GGA-PBE run on orthorhombic TiGeO4 [Pmn21, no. 31], (100) surface, t_film = 8.7 Å finished: ionisation energy = 6.44 eV
PET-OMat-S (machine-learned potential) run on cubic BaSrTiSnO6 [F-43m, no. 216], K-for-Ba substitution, 1/4 substitution finished: substitution energy = 3.73 eV
RPBE+D3 run on LaBN2 [P-1], neutral B vacancy (site 1 of 3), 24-atom cell, from the pure elements (remark: doubtful: it includes the strain energy of another functional's geometry) finished: energy of formation = 5.36 eV
PBE+D3(BJ) run on hexagonal TaMo2SnSe8 [P-6m2, no. 187] finished: volumetric mass density = 7.296 g/cm^3, average nearest-neighbor distance = 2.605 Å, a-axis length = 3.392 Å, unit cell dimension c = 25.66 Å, average distance from Se to its 3 nearest neighbors = 2.605 Å
DFT-LDA run on MgTa2O6 [P42/mnm], (001) surface, 18.5 Å film finished: electron affinity χ = 5.17 eV
PBE+D3(BJ) run on akimotoite (magnesium metasilicate), (10-11) surface, t_film = 3.9 Å finished: electron affinity χ = 2.32 eV
GGA-PBEsol run on B31 nickel monosilicide, (100) surface, t_film = 10.3 Å finished: E_vac − E_F = 4.72 eV [lab value: NiSi (Pnma): work function = 4.7 eV]
GGA-PBEsol run on orthorhombic GeCu2O4 [Fddd, no. 70], Li-for-Cu substitution, 1/8 substitution finished: maximum site-projected spin moment = 0.473 μB